Simulation summary

When WAu5 [P-62m] (ε_biax = +2.4% in the (0001) plane) is calculated with DFT (r2SCAN), the strain perpendicular to the (0001) plane is -2.305 %. We ran DFT (r2SCAN) on In2Ga2AsSb3 [R-3m] (under uniaxial strain of -2.25% in the [0001] direction) and found that its elastic strain energy is 1.628 meV/atom and its axial stress under uniaxial loading (tensile positive) is -0.788 GPa. When CdRhF6 [P-31c] is calculated with DFT (r2SCAN), the net magnetic moment μ is 0.12 μB/atom. When Cs2ReF2I4 [I4/mmm] is calculated with hybrid DFT (HSE06), the calculated VBM–CBM gap is 2.10 eV. We ran DFT (r2SCAN) on RbKCu4Cl4I2 [Pm] (ε_biax = +3% in the (100) plane) and found that its elastic strain energy is 2.303 meV/atom and its average in-plane stress (tensile positive) is 0.464 GPa. When WPd7 [I4/mmm] is calculated with hybrid DFT (HSE06) (remark: doubtful: it includes the strain energy of another functional's geometry), the formation energy from the elements is -0.12 eV atom⁻¹. We ran WC on Ru3CoAl4 [Cmmm] and found that its DOS within ~0.2 eV of EF is 0.719 states/eV per atom. We ran DFT (r2SCAN) on GaSc3N3As [P3m1] (with the lattice vectors of GaIn3N3As) and found that its second-order elastic constant C44 is 4.78 GPa and its VRH Poisson's ratio is 0.410.